| Formula | Symmetry | System | Functional | Remark | Result |
|---|---|---|---|---|---|
| C₃HClTe₃ | #14 | under 4 GPa pressure | DFT-LDA | - | harmonic mean of the directional hole effective masses 1.073 mₑ |
| BaLaNSe | #29 | - | DFT (PBEsol) | - | harmonic mean of the directional hole effective masses 1.556 mₑ |
| NaScS₂ | #194 | - | DFT (PBEsol) | - | harmonic mean of the directional hole effective masses 0.490 mₑ |
| C₄H₉N₅ | #15 | -1% isotropic strain within the (001) plane | rVV10 | doubtful | harmonic mean of the directional hole effective masses 3.742 mₑ |
| BaNiF₆ (barium hexafluoronickelate(IV)) | #166 | +1.5% isotropic strain within the (0001) plane | r2SCAN-L | - | harmonic mean of the directional hole effective masses 5.194 mₑ; E_strain 1.163 meV per atom; average in-plane normal stress (+ tensile, − compressive) 1.697 GPa |
| KNbO₃ (potassium niobate) | #99 | +5.4% shear deformation between [110] and [001] | hybrid DFT (HSE06) | doubtful | harmonic mean of the directional hole effective masses 1.424 mₑ |
| Pb2HfTiO6 | Fm-3m | - | DFT (PBEsol) | - | harmonic mean of the directional hole effective masses 0.437 mₑ; VRH shear modulus G 76.03 GPa; Young's modulus (Voigt–Reuss–Hill average) 200.7 GPa; C11 333.1 GPa; C12 112.0 GPa |
| C₉H₅N | #2 | under 2 GPa pressure | DFT-LDA | - | harmonic mean of the directional hole effective masses 2.897 mₑ |
| Mg₂SeS | #115 | -2% strain applied along the [100] axis | DFT (PBEsol) | doubtful | harmonic mean of the directional hole effective masses 0.578 mₑ |
| LaYSiN2O2 | P3m1 | on the lattice of LaYCN2O2 | DFT-LDA | doubtful | harmonic mean of the directional hole effective masses 1.833 mₑ |
| Mg₂Zn₂SeTe₃ | #115 | - | DFT (r2SCAN) | - | harmonic mean of the directional hole effective masses 0.375 mₑ; median energy of optical transitions 5.372 eV |
| Ag₂ZnSiTe₄ | #82 | - | DFT (PBEsol) | - | harmonic mean of the directional hole effective masses 0.156 mₑ |
| CsHg₂InTe₄ | #23 | - | TM | - | harmonic mean of the directional hole effective masses 0.765 mₑ |
| Ag₂ZnSc₂S₅ | #8 | - | DFT (PBEsol) | doubtful | harmonic mean of the directional hole effective masses 1.512 mₑ |
| SnO₂ (tin dioxide) | #87 | fixed PbO₂ cell | DFT (r2SCAN) | - | harmonic mean of the directional hole effective masses 5.221 mₑ |
| C₂₆H₈Br₂F₁₄N₂O₄ | #2 | under 0.5 GPa pressure | HSE06+D3 | doubtful | harmonic mean of the directional hole effective masses 4.928 mₑ |